Calculated properties

HSE06 gives Zn on Si's site next to interstitial F in diamond cubic Si (Fd-3m) (charge 0, spin 1/2, about Cs symmetry, nucleus: Si with 4 Si at 2.35 to 2.36 Å, 3.68 Å from the atom with the most spin) a Voronoi atomic spin population ρ of 0.045 electrons, a PAW-sphere s spin population of the atom of 0.003 electrons, a Np↑ − Np↓ in the atom's PAW sphere of 0.018 electrons and a d-projected spin magnetization within the atom's PAW sphere of 0.001 electrons.